Crystal; Space group; Method; Result
La3BiTe2; Cmmm; r²SCAN+rVV10; resistivity times mean free path along worst axis 25.1 ×10⁻¹⁶ Ω m²
CsOsWO₆; Imma; r2SCAN; magnetic moment 0.00 μB per atom
La8CoNi2Ir; P2/m; r2SCAN; "electrons per atom (filled shells, La 5d) 2.2; band centre from the Fermi level (filled shells, La 5d) -1.68 eV; electrons per atom (filled shells, La 4f) 0.2; band centre from the Fermi level (filled shells, La 4f) -1.76 eV; electrons per atom (filled shells, Co 3d) 7.9; band centre from the Fermi level (filled shells, Co 3d) -1.77 eV"
Ti₂Ni₃CuAl₂; P3m1; r2SCAN; resistivity times mean free path along worst axis 54.2 ×10⁻¹⁶ Ω m²
Ba₂Zn₃In₅; Ibam; r2SCAN; "states at the Fermi level per eV per atom of its element (Ba 5d) 0.50; states at the Fermi level per eV per atom of its element (Zn 3d) 0.010; states at the Fermi level per eV per atom of its element (In 5s) 0.046; states at the Fermi level per eV per atom of its element (In 5p) 0.42"
SrCaAl; Cmcm; r2SCAN; "site moments (Sr) 0.04 μB; site moments (Ca) 0.04 μB"
LaRu₂Si₂N; I4/mmm; r2SCAN; bulk modulus 183 GPa
K₃Ce₂TiS₆; C2/m; r²SCAN+rVV10; calculated least direct gap 0.23 eV
TlMnTiS₃; Cmcm; r2SCAN; volume 21.0 Å³ per atom
NbF5; Pnma; r²SCAN+rVV10; electron effective mass 4.90 electron masses
Ba₂B₂O₅; Immm; r2SCAN; "field gradient Vzz (Ba) 16.6 ×10²¹ V/m²; field gradient's asymmetry (Ba) 0.32; quadrupole coupling size (Ba) 94.8 MHz; highest NQR line (Ba) 48.2 MHz; field gradient Vzz (B) 2.51 ×10²¹ V/m²; field gradient's asymmetry (B) 0.46"
C₁₅H₁₁NO; P1̄; r²SCAN+rVV10; "gap slope with pressure -89.4 meV/GPa; calculated gap slope with log volume 1.12 eV; calculated least direct gap slope with log volume 1.12 eV; hydrostatic bulk modulus 12.5 GPa"
K₃ScOs₂O₉; P3̄m1; r2SCAN; "mean Bader charge (K) 0.84 e; mean Bader charge (Sc) 2.10 e; mean Bader charge (Os) 2.55 e; mean Bader charge (O) -1.08 e"
Sr₂Fe₃O₃Se₂; Pbam; r2SCAN; "elastic constant (C11) 119 GPa; elastic constant (C12) 49.2 GPa; elastic constant (C13) 92.7 GPa; elastic constant (C22) 99.5 GPa; elastic constant (C23) 59.9 GPa; elastic constant (C33) 192 GPa"
Sc₂Ti₄In₃C₃; C2/c; r2SCAN; "nearest neighbours (Ti–C) 2.12 Å; nearest neighbours (Sc–C) 2.29 Å; nearest neighbours (In–In) 2.99 Å"
Mn₂FePt; I4̄m2; r2SCAN; "mean Bader charge (Mn) 0.60 e; mean Bader charge (Fe) 0.25 e; mean Bader charge (Pt) -1.46 e"
Sc₄Sb₂O; I4/mmm; r2SCAN; "unscreened plasma energy of free electrons 2.65 eV; least unscreened plasma energy over polarisations 1.95 eV; lowest plasmon 15.80 eV; sunlight absorbed by an opaque piece 55 %; daylight through a 10 nm film 51 %; width of hyperbolic range 0.00 eV"
Tb-AV-22 (K₃TbSi₃O₈(OH)₂); -; r²SCAN shifted to the HSE06 gap; "refractive index at long wavelengths 1.58; electronic permittivity 2.49; refractive index at 589 nm 1.59; birefringence at long wavelengths 0.019; birefringence at 589 nm 0.020; Abbe number 69"
VBr₃F₆; P1̄; r²SCAN+rVV10; "electrons per atom (filled shells, V 3d) 2.6; band centre from the valence band top (filled shells, V 3d) -5.47 eV; electrons per atom (filled shells, Br 4p) 4.6; band centre from the valence band top (filled shells, Br 4p) -2.30 eV; electrons per atom (filled shells, F 2p) 5.4; band centre from the valence band top (filled shells, F 2p) -3.80 eV"
K₂Cu₂Te₅; Cmcm; r²SCAN+rVV10; "states at the Fermi level per eV per atom of its element (Cu 3d) 0.069; states at the Fermi level per eV per atom of its element (Te 5s) 0.003; states at the Fermi level per eV per atom of its element (Te 5p) 0.095"
Y₂Rh₄ZnGe₃; P4̄m2; r2SCAN; "nearest neighbours (Rh–Ge) 2.40 Å; nearest neighbours (Rh–Zn) 2.48 Å; nearest neighbours (Y–Rh) 3.15 Å"
YThPd₂; Amm2; r2SCAN; calculated band gap 0.00 eV
CsBa2Mn2H11; I4/mmm; r2SCAN; formation energy -0.32 eV per atom
SrW₂Si₂C; P4/mmm; r2SCAN; "field gradient Vzz (Si) 1.28 ×10²¹ V/m²; field gradient's asymmetry (Si) 0.00; field gradient Vzz (C) 2.69 ×10²¹ V/m²; field gradient's asymmetry (C) 0.00"